alpha-lithia, (110) surface, d_slab = 14.6 Å by SCAN (remark: doubtful: it includes the strain energy of another functional's geometry) => surface energy 1.1 J/m2